r²SCAN+rVV10 gives a slab model of the monoclinic HfO₂ (111) surface (P21/c, free-standing, 5 cation layers) (clean film held at +1.5% biaxial lattice strain) (remark: not checked against measurements) an interlayer separation Δz between cation planes 1 and 2 (plane 1 at the surface, two-face average) of 2.766 angstrom and an interlayer separation Δz between cation planes 2 and 3 (plane 1 at the surface, two-face average) of 2.782 angstrom.